Simulation summary

compound; symmetry; case; method; remark; result
orthorhombic BaSr₂Zr₂SnO₉; Cmmm; -; rigid-ion Morse (force field); -; cell volume per atom 14 Å3/atom
ordered Mo₀.₅W₀.₅S₂; -; nanosheet; GGA-PBE; doubtful: the cell and its end members may not have kept one structure; ΔE_mix vs. isostructural 2D WS₂ and 2D MoS₂ -2.402 meV/atom
SiP; -; neutral Si on the P site (site 1 of 3) in a sheet, periodic cell with 36 atoms; PBEsol+D3; doubtful; EA 5.0 eV
tetragonal CoAgAl₂; P4/mmm; (110) facet, 4.0 Å thick film; GGA-PBEsol; -; surface energy σ 1.7 J/m2
rhombohedral ordered Ta₀.₅Nb₀.₅C; R3̄m; Mn atom occupying a Ta lattice site, 1/7 substitution; GGA-PBEsol; -; "DOS within ~0.4 eV of EF 0.378 states/eV per atom; spin polarization near EF 2.05 %; total spin moment ms of the cell 2.458 μB; maximum local spin moment 2.166 μB"
orthorhombic ordered Sn₀.₅Ge₀.₅Se; Pmc2₁; nanosheet, 1L; LDA; doubtful: it includes the strain energy of another functional's geometry; formation energy -0.1 eV atom⁻¹
rhombohedral CdHgSTe; R3m; -; Stillinger-Weber (force field); -; cell volume per atom 29 Å3/atom
monoclinic HfO₂; P2₁/c; La atom occupying a Hf lattice site, 1/8 substitution; GGA-PBEsol; -; "total spin moment ms of the cell 0.999 μB; maximum local spin moment 0.095 μB"